Computed values

CF$_{4}$ on an amorphous HfO$_{2}$ film surface with [OH] = 6.7 nm⁻² (adsorbed without dissociation, 0.84/nm²) was studied in rev-vdW-DF2//r2SCAN+rVV10 (remark: not checked against measurements; one small patch, and a learned potential made the glass), where its electronic adsorption energy ΔE$_{ads}$, exothermic negative equals -0.23 eV.

SiMe3(NHSiMe3) adsorbed on amorphous SiO2 with 4.1 Si-CH3 per nm² (adsorbed without dissociation, 0.69/nm²) was studied in RPBE-D3//r2SCAN+rVV10 (remark: not checked against measurements; one small patch, and a learned potential made the glass), where its electronic adsorption energy ΔE$_{ads}$, exothermic negative equals -0.73 eV.

Within rev-vdW-DF2//r2SCAN+rVV10, SiMe3(OH) adsorbed on bare α-Al2O3(0001) (coverage 0.73 per nm², intact) (remark: not checked against measurements; at best metastable, as a reacted form is lower in r2SCAN+rVV10) is found to have an electronic adsorption energy ΔE$_{ads}$, exothermic negative of -1.72 eV.

Within optB88-vdW//rev-vdW-DF2, CH$_{3}$OH/Mo(111) (remark: the same calculation in rev-vdW-DF2 missed its lab check) is found to have an adsorbate binding energy (negative = attractive) of -0.93 eV and a formation energy relative to CH$_{4}$(g), H$_{2}$O(g) and H$_{2}$(g) of 0.22 eV.